With r2SCAN, we obtain for Y6NiSe5 in C2/m an elastic stiffness constant C$_{46}$ of 11.6 GPa. With r2SCAN, we obtain for PtSbSe in Pmn21 an electronic density of states N(E$_F$) with SO coupling of 0.53 per eV per atom. With r2SCAN, we obtain for Sc4Sb2TeSe in P2/m a volume of 24 Å^3/atom. With r2SCAN, we obtain for Pd$_8$Si$_2$Te in C2/m an average Bader volume of Pd of 16.2 Å3, an average Bader volume of Si of 9.9 Å3 and an average Bader volume of Te of 20.7 Å3.